Simulation summary

Crystal & Symmetry & Method & Remark & Result \\
\hline
Cr$_{4}$O$_{5}$F$_{2}$ & P$\bar{1}$, #2 & r2SCAN+U+rVV10 & - & maximum local moment m$_{max}$ 2.38 μ_B; μ$_{0M}$ 0.00 T; ferromagnetic stabilization energy relative to the lowest competing magnetic order -31 meV per magnetic atom \\
Sr$_{2}$AsO$_{4}$Cl & Pbcm, #57 & r2SCAN & - & E$_{f}$ -2.62 eV atom⁻¹ \\
(0 0 1) Ca$_{3}$Li$_{4}$Si$_{2}$N$_{6}$ surface & C2/m, #12 & r2SCAN+rVV10 & may be polar & E$_{surf}$ 1.58 J/m^2 \\
Fe$_{2}$CaSi$_{2}$ & I4/mmm, #139 & r2SCAN & - & average volume per atom 15.8 Å3/atom \\
ThZnN$_{2}$ & P3m1, #156 & HSE06 & - & average volume per atom 15.5 Å3/atom \\
(11$\bar{2}$1) Ta$_{7}$N$_{9}$ surface & P321, #150 & r2SCAN & - & E$_{surf}$ 2.28 J/m^2 \\
Hf$_{3}$Sr$_{4}$O$_{10}$ & I4/mmm, #139 & r2SCAN & - & elastic shear modulus 91 GPa; Young's modulus (Y) 228 GPa \\
ordered Ga$_{0.5}$Al$_{0.5}$N & P3m1, #156 & HSE06 & - & E$_{f}$ -1.03 eV atom⁻¹ \\
(0 0 1) Au$_{4}$BaRb$_{2}$ surface & I$\bar{4}$2d, #122 & r2SCAN & perhaps lowered by a distortion & E$_{surf}$ 0.28 J/m^2 \\
Ta$_{55}$Sb$_{8}$Se$_{10}$ & C2, #5 & r2SCAN & - & bulk modulus 99 GPa \\
(1 0 0) In$_{2}$ZnSe$_{4}$ surface & I$\bar{4}$, #82 & r2SCAN+rVV10 & - & E$_{surf}$ 0.62 J/m^2 \\
AlGaSe$_{3}$ & Cmc2$_{1}$, #36 & r2SCAN+rVV10 & - & average volume per atom 22.9 Å3/atom \\